Computed values

According to rev-vdW-DF2, the dissociation step *Rh(CH$_{2}$CHCH$_{2}$)(CO)$_{2}$ → *Rh(CO)$_{2}$ + *CH$_{2}$CHCH$_{2}$ on O/Rh(211) with 7.5 O atoms per nm² already on the surface (1.07 nm² cell) (remark: the layer rearranges into a higher form than its reference, and a lower one may exist) has a length of the breaking Rh-C bond in the transition state of 2.43 Å, a magnitude of the imaginary vibrational wavenumber at the saddle point, slab kept rigid of 94 cm-1, a net Bader charge of the adsorbate at the transition state of 0.08 e and a ZPE correction to the forward barrier of -0.02 eV.